Crystal & System & Method & Remark & Result \\
\hline
clean monoclinic HfO$_2$(-111) surface & C atom (in C2H5; bonded to 3 H and C) of the adsorbed product of the step GaEt3 → GaEt2* + Et*, adsorbed at a surface density of 0.76 × 10¹⁴ per cm² & r2SCAN ΔSCF on r2SCAN+rVV10 geometries & not checked against measurements; the product may have lower forms & ΔE$_B$(C 1s) relative to C bound to 3 H and C in the free Ga(C2H5)3 molecule -1.00 eV; initial-state part of the C 1s shift (relative to C bonded to 3 H and C in gaseous GaEt3) 0.42 eV; final-state contribution to the C 1s core-level binding-energy shift relative to C bonded to 3 H and C in gas-phase GaEt3 -1.42 eV \\
α-cristobalite SiO2(101) with 4.9 single silanols per nm² & C atom (bonded to H, 2 C and Mg; one of 8 alike) of intact adsorbed Mg(EtCp)2, coverage 0.61 per nm² & HSE06 ΔSCF on r2SCAN+rVV10 geometries & not checked against measurements & core-level C 1s binding-energy shift (relative to C bonded to H, 2 C and Mg in gaseous Mg(EtCp)2, a mean over 8 such atoms) -0.99 eV \\